Computed values

With DFT-r2SCAN, we obtain for the (11-20) face of hexagonal Ru7Co (space group P-6m2) (6.7 Å film) a magnetic moment per atom of 0.6 μ_B/atom.

With DFT-PBEsol, we obtain for the (11-20) surface of YMn2Si (space group R3m) (5.8 Å film) (remark: doubtful) a magnetic moment per atom of 0.5 μ_B/atom.

Calculations on the (1 0 0) face of tetragonal BaMnCoP2 (space group I-4m2) (5.7 Å film) with DFT-PBEsol yield a magnetic moment per atom of 0.5 μ_B/atom.

Calculations on the (001) surface of Ba2CuP2O8 (space group C2/m) (6.6 Å film) with DFT-HSE06 (remark: not the ground state) yield a magnetic moment per atom of 0.1 μ_B/atom.